Calculations on V_O near the SiO2/Ge(001) interface (0.4 Å into Ge from interface 2, 2-fold Ge-coordinated site) with HISS (remark: one site in one model; shallow levels aren't counted) yield a stable charge across the gap of Ge of 0.00 e.